Calculated properties

alpha-quartz SiO2, hydrogen-vacancy pair (H_i–V_Si), charge 0, spin 1/2, about C1 symmetry, nucleus: Si with 4 O at 1.59 to 1.71 Å, 2.46 Å from the atom with the most spin
functional: DD-PBE0 on HSE06 geometries
net spin on the atom (in its Voronoi cell): 0.003 electrons

diamond cubic Si (Fd-3m, no. 227), yttrium on a lattice site, charge 0, spin 1/2, about C1 symmetry, nucleus: Si with 3 Si at 2.32 to 2.35 Å and 1 Y at 2.80 Å, part of the defect and with the most spin
functional: PBEsol on HSE06 geometries
remark: sensitive to the k-mesh
net spin on the atom (in its Voronoi cell): 0.160 electrons